Simulation summary

We ran r2SCAN on Sc2FeZn (P4/mmm) and found that its formation energy from the elements is -0.18 eV atom⁻¹. We ran r2SCAN on Cs2RbHgH5 (I4/mcm) and found that its splitting of the top two valence bands is 0.73 eV. When iron(II) pyrophosphate (P2_1/c) is calculated with r2SCAN+U, the electron effective mass m* is 20.00 m_0. When Mo2Pd6Ag (P-6m2) is calculated with r2SCAN, the partial DOS of Mo 4d states at E_F per eV and Mo atom is 1.13, the partial DOS of Pd 4d states at E_F per eV and Pd atom is 0.62 and the partial DOS of Ag 4d states at E_F per eV and Ag atom is 0.038. When Y2AlSn2 (P4/mbm) is calculated with r2SCAN, the volume-normalized absorption cross section of a small nanosphere in water (400–700 nm) is 12 μm²/μm³ and the volume-normalized absorption cross section of a small nanosphere in water (700–1350 nm) is 4.5 μm²/μm³. When ZrTa4Mn5 (P4/mmm) is calculated with r2SCAN, the real permittivity ε′ at 633 nm is 18 and the imaginary part of the relative permittivity at 633 nm is 35. We ran r2SCAN shifted to the HSE06 gap on K3MnN3 (C2/m) and found that its computed onset energy in excess of the band gap E_g is 0.20 eV, its direct absorption onset at α = 10 μm⁻¹ is 2.78 eV, its direct contribution to the absorption coefficient at 589 nm is 0.00 per μm and its photovoltaic efficiency limit of a 0.5 μm film from direct optical transitions is 9.9 %. When YAgSiS4 (P2_1/m) is calculated with r2SCAN, the energy above the ground-state hull is 56 meV per atom, the atomization energy per atom is 4.53 eV atom⁻¹ and the crystal density is 3.70 g/cc.